Calculated properties

| Compound | Space group | System | Method | Remark | Result |
|---|---|---|---|---|---|
| Sr$_6$Al$_2$O | Fm$\bar{3}$m, cubic | in the Sr$_6$In$_2$O lattice | DFT-r2SCAN | - | DOS within ~0.2 eV of E$_F$ 1.154 states/eV per atom |
| Zr$_4$N$_5$ | C2/m, monoclinic | - | DFT-PBEsol | - | DOS within ~0.2 eV of E$_F$ 0.198 states/eV per atom |
| InGa$_3$N$_3$Sb | Cm, monoclinic | ε$_{biax}$ = -1.2% in the (001) plane | DFT-PBEsol | - | DOS within ~0.2 eV of E$_F$ 0.181 states/eV per atom; average in-plane normal stress (+ tensile, − compressive) -1.034 GPa |
| Cd$_3$LaZr$_2$ | P4/mmm, tetragonal | in the Mg$_3$LaZr$_2$ lattice | DFT-HSE06 | - | DOS within ~0.2 eV of E$_F$ 0.885 states/eV per atom |
| La$_3$Pb$_7$ | Cmmm, orthorhombic | - | DFT-HSE06 | - | DOS within ~0.2 eV of E$_F$ 0.398 states/eV per atom |
| Sc6BC | P2/m | -0.8% biaxial strain in the (001) plane | DFT-PBEsol | - | DOS within ~0.2 eV of E$_F$ 1.146 states/eV per atom; total energy per atom referenced to zero strain 1.525 meV/atom; average in-plane normal stress (+ tensile, − compressive) -1.338 GPa |
| Ir$_2$PtCu | P4/mmm, tetragonal | - | r²SCAN+rVV10 | - | DOS within ~0.2 eV of E$_F$ 1.032 states/eV per atom; mean Fermi velocity ⟨v$_F$⟩ 4.028 10⁵ m/s |
| YTi$_2$B$_2$ | I4/mmm, tetragonal | in the LaTi$_2$B$_2$ lattice | DFT-PBEsol | - | DOS within ~0.2 eV of E$_F$ 0.982 states/eV per atom |
| InMnVBr$_6$ | P312, trigonal | - | DFT-r2SCAN | - | DOS within ~0.2 eV of E$_F$ 0.393 states/eV per atom; electron spin polarization in an energy window around E$_F$ 86.31 %; largest atomic spin magnetic moment 4.456 μB |
| PdTe | F-43m | - | DFT (LDA) | - | DOS within ~0.2 eV of E$_F$ 0.831 states/eV per atom |
| Ta$_4$Ti$_3$ | P6/mmm, hexagonal | - | r²SCAN-L | - | DOS within ~0.2 eV of E$_F$ 1.713 states/eV per atom |
| Mn$_6$NiAs$_2$ | P$\bar{6}$2m, hexagonal | - | DFT-PBEsol | doubtful | DOS within ~0.2 eV of E$_F$ 0.785 states/eV per atom; electron spin polarization in an energy window around E$_F$ -28.68 %; largest atomic spin magnetic moment 3.056 μB |
| tetragonal PtBaK₂O₄ | No. 119 | - | WC | - | DOS within ~0.2 eV of E$_F$ 1.338 states/eV per atom |
| Ca$_2$LiIn$_3$Al$_4$ | P$\bar{4}$m2, tetragonal | - | mBEEF | doubtful | DOS within ~0.2 eV of E$_F$ 0.220 states/eV per atom |
| HfVSb | I4/mmm | - | HISS+SOC | - | DOS within ~0.2 eV of E$_F$ 0.164 states/eV per atom |
| Ni5Pd2Zn | I4/mmm | - | DFT-PBEsol | - | DOS within ~0.2 eV of E$_F$ 1.298 states/eV per atom; electron spin polarization in an energy window around E$_F$ -59.36 %; largest atomic spin magnetic moment 0.500 μB |
| ZrIr$_2$Si | Cmcm, orthorhombic | biaxially strained by -2.25% in the (010) plane, cell otherwise fixed | DFT-PBEsol | - | DOS within ~0.2 eV of E$_F$ 0.543 states/eV per atom; total energy per atom referenced to zero strain 31.65 meV/atom; average in-plane normal stress (+ tensile, − compressive) -15.47 GPa |
| WIrNi$_4$ | F$\bar{4}$3m, cubic | - | WC | - | DOS within ~0.2 eV of E$_F$ 1.062 states/eV per atom |
| Mo$_4$CrMn$_3$ | P4/mmm, tetragonal | ε$_{biax}$ = +3% in the (001) plane | mBEEF | doubtful | DOS within ~0.2 eV of E$_F$ 0.921 states/eV per atom; electron spin polarization in an energy window around E$_F$ 37.63 %; largest atomic spin magnetic moment 2.976 μB |
| Sr2PdCoSi2 | P-4m2 | - | DFT-r2SCAN | - | DOS within ~0.2 eV of E$_F$ 0.528 states/eV per atom; electron spin polarization in an energy window around E$_F$ 7.17 %; largest atomic spin magnetic moment 1.038 μB |
| Ta$_7$Co | I4/mmm, tetragonal | - | DFT-PBEsol | - | DOS within ~0.2 eV of E$_F$ 0.804 states/eV per atom; electron spin polarization in an energy window around E$_F$ 1.21 %; polycrystalline shear modulus in the Voigt-Reuss-Hill approximation 75.06 GPa; Young's modulus E in the Hill approximation 201.4 GPa; C$_{11}$ 312.9 GPa; C$_{12}$ 159.8 GPa |
| Ti$_5$In | Cmmm, orthorhombic | +1.5% strain along the [010] axis, no transverse cell relaxation | DFT-PBEsol | - | DOS within ~0.2 eV of E$_F$ 1.356 states/eV per atom; total energy per atom referenced to zero strain 1.051 meV/atom; uniaxial normal stress (compression negative) 2.021 GPa |
| V$_2$MoGe$_2$ | P4/mbm, tetragonal | biaxially strained by +2% in the (110) plane, cell otherwise fixed | vdW-DF3-opt1 | - | DOS within ~0.2 eV of E$_F$ 0.959 states/eV per atom |
| Co2PtAl3 | P4/mmm | - | DFT-PBEsol | - | DOS within ~0.2 eV of E$_F$ 0.332 states/eV per atom; polycrystalline shear modulus in the Voigt-Reuss-Hill approximation 99.31 GPa; Young's modulus E in the Hill approximation 255.1 GPa; C$_{11}$ 360.4 GPa; C$_{12}$ 83.98 GPa; C$_{13}$ 160.0 GPa |
| TiSn$_2$S$_6$ | R$\bar{3}$, rhombohedral | - | rev-vdW-DF2 | - | DOS within ~0.2 eV of E$_F$ 0.173 states/eV per atom |
| La$_3$In$_2$Ga | P$\bar{3}$m1, trigonal | ε$_{biax}$ = +1.6% in the (11$\bar{2}$0) plane | DFT-HSE06 | - | DOS within ~0.2 eV of E$_F$ 0.354 states/eV per atom; total energy per atom referenced to zero strain 5.059 meV/atom; average in-plane normal stress (+ tensile, − compressive) 1.683 GPa |
| In5AsSb4 | Cmmm | - | MS-PBEl | - | DOS within ~0.2 eV of E$_F$ 0.477 states/eV per atom |
| VMnFe4 | F-43m | on the lattice of VMoFe4 | DFT-PBEsol | doubtful | DOS within ~0.2 eV of E$_F$ 1.214 states/eV per atom; electron spin polarization in an energy window around E$_F$ -20.57 %; polycrystalline shear modulus in the Voigt-Reuss-Hill approximation 102.1 GPa; Young's modulus E in the Hill approximation 256.7 GPa; C$_{11}$ 281.3 GPa; C$_{12}$ 122.8 GPa |
| mitrofanovite Pt3Te4 | R-3m | - | DFT-r2SCAN | - | DOS within ~0.2 eV of E$_F$ 0.313 states/eV per atom |
| ZrTe$_2$ | R$\bar{3}$m, rhombohedral | - | HSE06+D3(BJ) | - | DOS within ~0.2 eV of E$_F$ 0.139 states/eV per atom |
| YSn$_2$ | Cmcm, orthorhombic | ε$_{biax}$ = -1.2% in the (001) plane | MVS | - | DOS within ~0.2 eV of E$_F$ 0.371 states/eV per atom |
| La3SnN2 | I4/mmm | - | HSE12s | - | DOS within ~0.2 eV of E$_F$ 0.372 states/eV per atom |